According to ωB97M-V/SMD//B3LYP-D4, the third transition state in the aqueous cleavage of the Si-O bond of SiF-O at a corner of the cage Si4O6, whose other corners bear H (a cluster model of SiO2) by acid hydrolysis with H3O⁺ (3 further explicit waters, etchant at 1 mol/L, associative path; at this point: H transfer) has a Si-O WBO (bond to leaving group) of 0.45, an intrinsic atomic orbital (IAO) charge on the Si center of 1.88 e and a leaving O atom charge (IAO) of -0.88 e. At the r2SCAN level, an In atom (bonded to 6 O at 2.16 to 2.32 Å) in low-density a-InGaZnO4 (ρ = 5.53 g/cm³) (quenched structure 2, no defects) (remark: such values missed their lab check, which had only other elements; a learned potential made the glass) shows a ¹¹⁵In nuclear quadrupole coupling constant (C_Q) of 120 MHz and an asymmetry parameter η of the electric field gradient tensor of 0.61. At the LAK on r²SCAN geometries level, InGaZnO4 in the R3m structure with 11.1% Ce occupancy of the Ga positions (dopant density 1.4×10²¹ cm⁻³) (crystalline, Ga and Zn in distinct layers, ordered neutral dopants, lattice constants fixed at pristine r2SCAN values, SOC neglected) (remark: not checked against measurements; one dopant per cell can't show mixed charge states; dopant states pin the Fermi level, so the carrier count is an estimate) shows a ratio of free-electron concentration to dopant concentration of 0.20. According to r²SCAN+rVV10, butanethiol adsorbed on Cu(100), with half a layer of Cl in fourfold hollows (c(2×2)) (A = 1.01 nm² per cell) (remark: not checked against measurements) has a molecular E_ads, negative for exothermic adsorption of -0.43 eV. At the HSE06-D3(BJ)//r²SCAN+rVV10 level, the reaction Hf(hfac)2* + F* + Hhfac(g) → Hf(hfac)3* + HF(g) at a top Hf atom (originally bonded to 6 F) on HfOF2 in amorphous form (surface area of 1.39 nm² per cell) (remark: not checked against measurements; a state may be metastable; crowded by its periodic images; one site of one small amorphous model) shows a ΔE_uptake of the ligand of 0.39 eV. According to PBEsol, wurtzite AlN with Y on 8.33% of the cation sites ((0001) film at +3% biaxial strain, one quasi-random Al44Y4N48 cell) (remark: not checked against measurements) has an a of 3.269 Å and a lattice constant c of 4.902 Å. At the r²SCAN-D4//ωB97X-D3(BJ) level, the gas-phase abstraction Pt(MeCp)(CH3)3 + CH3 → Pt(MeCp)(CH2)(CH3)2 + CH4 (remark: the same calculation in ωB97M-V missed its lab check on activation energies) shows an enthalpy of activation at 298 K (doublet pathway, from separated reactants) of 29.3 kJ/mol. According to RPBE//rev-vdW-DF2, the overall reaction MoBr4(g) + (4/3) NH3(g) = Mo(s) + (2/3) N2(g) + 4 HBr(g) (remark: this method missed its lab check, putting depositions too far uphill) has a ΔE_rxn (electronic) of 2.12 eV, a Gibbs free energy change at 200 °C for gaseous reactants and products each at 1 bar of 0.33 eV, a Gibbs free energy change at 300 °C for gaseous reactants and products each at 1 bar of 0.05 eV and a Gibbs free energy change at 400 °C for gaseous reactants and products each at 1 bar of -0.22 eV. According to HSE06 on r²SCAN+rVV10 geometries, a (001) superlattice of rutile TiO2 and SnO2 (3 and 1 cation planes in turn, stress-free) (remark: not checked against measurements) has an energy with respect to 0.75 rutile TiO2 + 0.25 rutile SnO2 of 68.9 meV per formula unit. According to ωB97M-V//ωB97X-D3(BJ), an intermediate of the gas-phase ligand exchange NbBr5 + Al(CH3)3 → Nb(CH3)Br4 + Al(CH3)2Br (singlet, with both the old and the new bonds) (remark: not checked against measurements) has an enthalpy relative to the separated reactants at 298 K of -73.7 kJ/mol. According to ωB97X-D3(BJ), the transition state of the gas-phase ligand exchange Ni(CH2CHCH2)Cp + AlH3 → NiH(CH2CHCH2) + AlH2Cp (singlet path, step 1 of 2) has an Al-C bond distance (bond that forms during the reaction) of 2.20 Å and a Mayer bond index of the Al-C bond that the reaction creates of 0.52. According to r²SCAN+rVV10 in VASP, AlCl3 on the TiN(111) surface passivated by 1 ML of oxygen in the next nitrogen lattice sites, a third of it O-H groups and the rest bare O (molecular adsorption, coverage 1.08 nm⁻²) (remark: not checked against measurements; an idealized termination) has an Ead referenced to 0.5 Al2Cl6 of -1.85 eV.